Simulation summary

diamond-cubic Ge (Fd-3m), (311) surface, 5.2 Å film, hydrogen-capped by DFT-PBE => nucleus-to-nucleus film thickness excluding hydrogen atoms 3.812 Å, smallest separation between two non-hydrogen atoms 2.462 Å
NbW3Se8 (Pmm2), neutral Se vacancy (site 1 of 4), 24-atom cell by r²SCAN+D3(BJ) => density of states N(E) averaged over approximately E$_F$ ± 0.4 eV 0.281 states/eV per atom